Calculated properties

Q: What does rVV10 give for hexagonal GeSb4Te7 (space group P-3m1)?
A: The cell volume per atom is 33.1 Å³/atom.

Q: What does GFN1-xTB (tight binding) give for ZrPtSe4 (space group P-3m1) (remark: doubtful: it relaxed to a cell whose proportions differ from the given one's by over 8%)?
A: The cell volume per atom is 21.2 Å³/atom.